gas-phase reaction Ru(C6H6)(C4H6) → Ru(C4H6) + C6H6, C4H6: butadiene by a collision-limit estimate on ωB97M(2)//PBE0-D3(BJ) (remark: not checked against measurements; far from the other functionals) -> log10 k_∞ (s⁻¹), upper bound, 200 °C -19.9, log10 k_∞ (s⁻¹), upper bound, 300 °C -13.1, log10 k_∞ (s⁻¹), upper bound, 400 °C -8.4
the gas-phase reaction [La(tBu)3]2 → 2 La(tBu)3 by a collision-limit estimate on PBE0-D3(BJ) (remark: not checked against measurements) -> log10 k_∞ (s⁻¹), upper bound, 200 °C 4.5, log10 k_∞ (s⁻¹), upper bound, 300 °C 7.6, log10 k_∞ (s⁻¹), upper bound, 400 °C 9.7
gas-phase reaction IrCp(C4H6) → Ir(C4H6) + Cp, C4H6: butadiene by a collision-limit estimate on r2SCAN-D4//PBE0-D3(BJ) (remark: not checked against measurements) -> log10 k_∞ (s⁻¹), upper bound, 200 °C -33.6, log10 k_∞ (s⁻¹), upper bound, 300 °C -24.1, log10 k_∞ (s⁻¹), upper bound, 400 °C -17.4
gas-phase reaction AsCl2(NMe2) → AsCl2 + NMe2 by a collision-limit estimate on CCSD(T)//PBE0-D3(BJ) (remark: not checked against measurements) -> log10 k_∞ (s⁻¹), upper bound, 200 °C -8.8, log10 k_∞ (s⁻¹), upper bound, 300 °C -4.0, log10 k_∞ (s⁻¹), upper bound, 400 °C -0.5
the gas-phase reaction MnBr2 → MnBr + Br by a collision-limit estimate on ωB97M(2)//PBE0-D3(BJ) (remark: not checked against measurements) -> log10 k_∞ (s⁻¹), upper bound, 200 °C -25.2, log10 k_∞ (s⁻¹), upper bound, 300 °C -17.9, log10 k_∞ (s⁻¹), upper bound, 400 °C -12.7
gas-phase reaction GeH3(NCO) → GeH3 + NCO by a collision-limit estimate on ωB97M-V//PBE0-D3(BJ) (remark: not checked against measurements) -> log10 k_∞ (s⁻¹), upper bound, 200 °C -26.8, log10 k_∞ (s⁻¹), upper bound, 300 °C -19.0, log10 k_∞ (s⁻¹), upper bound, 400 °C -13.6
gas-phase reaction Ti(NMe2)3(OH) → Ti(NMe2)2(OH) + NMe2 by a collision-limit estimate on ωB97M-V//PBE0-D3(BJ) (remark: not checked against measurements; unsure, as CCSD(T) disagrees) -> log10 k_∞ (s⁻¹), upper bound, 200 °C -13.7, log10 k_∞ (s⁻¹), upper bound, 300 °C -7.9, log10 k_∞ (s⁻¹), upper bound, 400 °C -3.7
the gas-phase reaction HfCpBr3 → HfCpBr2 + Br by a collision-limit estimate on ωB97M(2)//PBE0-D3(BJ) (remark: not checked against measurements) -> log10 k_∞ (s⁻¹), upper bound, 200 °C -29.8, log10 k_∞ (s⁻¹), upper bound, 300 °C -21.7, log10 k_∞ (s⁻¹), upper bound, 400 °C -16.0